amorphous mixed oxide of indium, gallium and zinc in the atomic proportions 1:2:1, O atom (of those within 4 Å) whose 1s level changes most at an O vacancy (charge +2)
functional: LAK with a full core hole on r2SCAN geometries
remark: such values missed their lab check; a learned potential made the glass; some sites include a lasting rearrangement of the glass
centroid of the O K-edge absorption (over 528 to 548 eV, with 1 eV broadening, calibrated to ZnO's measured peak, highest of 16 sites): 538.96 eV
scatter (1σ) of the centroid of the O K-edge absorption (over 16 sites): 0.25 eV
shift of the onset of the O K-edge absorption (relative to the same atom without the defect, mean over 16 sites): -0.14 eV
shift of the onset of the O K-edge absorption (relative to the same atom without the defect, lowest of 16 sites): -0.89 eV
shift of the onset of the O K-edge absorption (relative to the same atom without the defect, highest of 16 sites): 0.51 eV
scatter (1σ) of the shift of the onset of the O K-edge absorption (over 16 sites): 0.37 eV

amorphous mixed oxide of indium, gallium and zinc in the atomic proportions 2:2:1, Ga atom (neighbours O at 1.85, 1.86, 1.86 and 1.90 Å; nearest metal In at 2.82 Å; 2.33 Å from the defect) at interstitial H (charge 0; as H on metal; nearest metals In at 2.3 Å, Ga at 2.3 Å, In at 2.4 Å, Ga at 2.4 Å and Ga at 2.9 Å)
functional: HSE06 on r2SCAN geometries
remark: a learned potential made the glass; this method's Ga and In couplings were 30 to 70% too small in two measured radicals; the isotropic part lacks core polarization; this form is never the stable one in HSE06
isotropic ⁶⁹Ga hyperfine coupling: -65.2 MHz
principal ⁶⁹Ga hyperfine value (smallest in size): -63.0 MHz
principal ⁶⁹Ga hyperfine value (middle in size): -65.8 MHz
principal ⁶⁹Ga hyperfine value (largest in size): -66.6 MHz

anation of [Fe(H2O)6]³⁺ by CN⁻ in aqueous medium to yield [Fe(CN)(H2O)5]²⁺ and H2O, ligand, in any protonation state: cyanide
functional: PBE0-D3(BJ)/SMD//B3LYP-D4 with no outer waters
remark: the same calculation in ωB97M-V/SMD missed its lab check; the method's mean absolute error on like measurements is 8.8 log units
log10 of the binding constant at 25 °C: 14.3

Ge(100)-(2×1) with coadsorbed OH and H (one pair per dimer, all OH along one edge of the dimer row), gain peak (mostly the symmetric C-H stretch of CH3 bonded to N) in the infrared difference spectrum (after less before, reacting groups only, field normal to the surface, 20 cm-1 line width) of the step O-H* + Hf(NMe2)4 → O-Hf(NMe2)3* + HNMe2, cell area 1.3 nm²
functional: r2SCAN+rVV10
remark: not checked against measurements; this method's intensities are noisy on Si and Ge, and weak ones by twofold or more; the product may have lower forms
infrared intensity gained (per cell, as that of one line of the same height): 130 km/mol

an isolated pair of neutral Nb and Te atoms, lowest electronic state found, relative to the separate atoms
functional: scalar-relativistic r2SCAN
remark: not checked against measurements
interaction energy (0.35 Å apart): 8358.5 eV
interaction energy (0.4 Å apart): 5733.7 eV
interaction energy (0.45 Å apart): 4110.0 eV
interaction energy (0.5 Å apart): 3055.0 eV
interaction energy (0.6 Å apart): 1763.6 eV
interaction energy (0.7 Å apart): 1028.2 eV

SiH3N(CH3)2 adsorbate on the Ni/Si-terminated NiSi(111) slab with a pre-existing Si adlayer of 2.6 atoms nm⁻², surface cell area 1.16 nm²
functional: optB88-vdW//rev-vdW-DF2
remark: the same calculation in rev-vdW-DF2 missed its lab check on clean surfaces
adsorption energy (negative if bound): -0.94 eV

(0001) face of beta-Si3N4 carrying 6.0 NH2 and 6.0 NH groups per square nanometer, etch step (*N)2(*NH)SiBr + HF(g) → (*N)2(*NH)SiF + HBr(g) (HF replacing Br), 1.50 nm² surface cell
functional: r2SCAN+rVV10
highest occupied level of the slab (after the step, with any gaseous product gone, relative to vacuum): -4.42 eV
lowest unoccupied level of the slab (after the step, with any gaseous product gone, relative to vacuum): -0.57 eV
change in the cell's outward dipole (after the step, with any gaseous product gone, from the surface before the step): 0.12 e Å

an isolated pair of neutral Li and Re atoms, lowest electronic state found, positive if the Re end is positive
functional: scalar-relativistic r2SCAN
dipole moment (0.4 Å apart): 1.03 D
dipole moment (0.45 Å apart): 1.20 D
dipole moment (0.5 Å apart): 1.43 D
dipole moment (0.6 Å apart): 1.79 D
dipole moment (0.7 Å apart): 1.89 D
dipole moment (0.8 Å apart): 1.86 D

AbA CaC-stacked van der Waals heterostructure of monolayer MoSSe (S-Mo-Se, S side down) on monolayer WSe2, registry given bottom first, anions in caps, strained to a shared lattice constant a
functional: RPA@PBEsol on r2SCAN+rVV10 geometries
remark: not checked against measurements; sensitive to the layer spacing, which this method didn't relax
energy relative to AbA BcB stacking: 12.22 meV per unit cell

freestanding HfO2 membrane with (110) faces and 6 cation layers, derived from the tetragonal P42/nmc polymorph, hkl in the 3.6 × 3.6 × 5.2 Å cell setting, NH-for-O substitution at 1 per 26 Å² on each face
functional: one-shot HSE06 on r2SCAN+rVV10 orbitals and geometries
remark: not checked against measurements; the film left that phase as it relaxed, and what it became depends on the search; the bare film was held to its symmetry
energy change from the bare film (per O replaced by NH, taking up NH3 and giving off H2O, negative if favorable): 0.015 eV

bare (100) face of TiN, diethyl sulfide adsorbed, 1.16 nm² supercell
functional: RPBE//r2SCAN+rVV10
remark: not checked against measurements
molecular adsorption energy (negative if bound): 0.05 eV

cubic Ir (No. 225), interstitial O atom (O_i)
functional: RPBE
remark: not checked against measurements
formation energy relative to that of O's most stable site: 0.51 eV

BCl3 adsorption on NH2- and H-covered Si(100)-2×1, one NH2 and one H per dimer, all NH2 on the same side of the row, molecular adsorption, coverage 0.85 nm⁻²
functional: RPBE-D3//r2SCAN+rVV10
remark: not checked against measurements
adsorption energy (negative if bound): -1.30 eV

surface reaction AlClI3_ads → AlI3_ads + Cl_ads on CoAl(110), Al/Co termination
functional: harmonic transition-state theory on RPBE//rev-vdW-DF2
remark: an adsorbate has partly split; a lower path, on which other bonds change too, may exist; the saddle is mainly another motion than the bond's breaking
log10 of the backward rate constant in s⁻¹ (300 °C, per site at unit coverages): 0.4

atomic C on the Si-terminated tetragonal WSi2(112) surface, 1.2 × 10¹⁴ C atoms/cm², lowest-energy position
functional: rev-vdW-DF2
remark: this method missed its lab check on pure metals
adsorption energy (C taken from gaseous CH4 minus 2 H2, negative if exothermic): 2.13 eV

polar orthorhombic (Pca21) HfO2 with Lu on 12.5% of the cation sites and Ta on 12.5% of the cation sites, stress-free, one quasi-random Hf24Lu4Ta4O64 cell, single domain, axis 1 the long one and 3 along the polarization as counted from fluorite
functional: r2SCAN+rVV10
remark: not checked against measurements
elastic constant C11: 384 GPa
elastic constant C22: 403 GPa
elastic constant C33: 388 GPa
elastic constant C23: 130 GPa
elastic constant C13: 113 GPa
elastic constant C12: 149 GPa

*WO2I2 → *WOI2 + *O over W(110)
functional: rev-vdW-DF2
remark: this method puts whole depositions too far uphill
reaction energy (each species adsorbed separately): -0.36 eV

gas-phase dissociative ionization e⁻ + NsBu2 → CH3CH2CHNCH(CH3)CH2CH3⁺ + CH3 + 2 e⁻, parent molecule: di-sec-butylaminyl radical
functional: CCSD(T)//ωB97X-D3(BJ)
remark: not checked against measurements
thermochemical threshold energy at 0 K: 9.24 eV

monolayer of MoS2, one impact of a neutral 5 eV H atom, incident along the normal, aimed at a point 0.1 Å from the highest Mo atom, on a line that passes 1.77 Å from S at the top and 1.80 Å from S at the top, slab at 0 K, at the moment of the greatest force on the projectile
functional: r2SCAN meta-GGA
remark: not checked against measurements; one trajectory, not a mean
potential energy (relative to the slab at rest and the projectile far away): 4.93 eV

hexagonal AuGeY (No. 186), relaxed using the r2SCAN functional
functional: LAK
ballistic conductance per area (across the (0001) plane): 0.0312 ×10¹⁵ S/m²
ballistic conductance per area (across the (10-10) plane): 0.0581 ×10¹⁵ S/m²
ballistic conductance per area (across the (11-20) plane): 0.0585 ×10¹⁵ S/m²
ballistic conductance per area (across the (10-11) plane): 0.0536 ×10¹⁵ S/m²

amorphous SiO2 with 4.1 Si-CH3 groups/nm², reaction HfCp(NMe2)3 → Hf(C5H5)(NMe2)2* + NMe2* (opening one of the surface's Si-O bonds; HfCp(NMe2)3 = (cyclopentadienyl)tris(dimethylamido)hafnium), 1.45 nm² supercell
functional: rev-vdW-DF2//r2SCAN+rVV10
remark: r2SCAN+rVV10 missed its lab check on barriers; an unconfirmed saddle; may include the release of crowding strain; one patch of a glass that a learned potential made; the slab may have a lower form
activation barrier (from the adsorbed state): 1.15 eV
transition-state energy (relative to the separated reactants): 0.45 eV

perovskite-structured SrTiO3, coherently strained (001) film, biaxial ε_∥ = -2%, I4cm symmetry, referred to pseudocubic axes with b ≥ a
functional: PBEsol on r2SCAN+rVV10 geometries
remark: not checked against measurements
mean Born effective charge of O along a: -3.24 e
mean Born effective charge of O along b: -3.24 e
mean Born effective charge of O along c: -2.93 e

hexagonal GaN, defect pair of a missing Ga atom and an interstitial F atom (v_Ga–F_i), charge +1, spin 3/2, about C3v symmetry, nucleus: Ga with 4 N at 1.94 to 1.98 Å, 4.94 Å from the atom with the most spin
functional: PBEsol on HSE06 geometries
remark: a state with opposed spins is lower; the ground state is unsure
quadrupole coupling eQVzz/h of ⁶⁹Ga: 9.15 MHz
net spin on the atom (in its Voronoi cell): 0.001 electrons

hexagonal Ti (No. 194), Co at a substitutional site (Co_Ti)
functional: optB86b-vdW on r2SCAN geometries
remark: not checked against measurements
solution energy (against bulk Co): 0.23 eV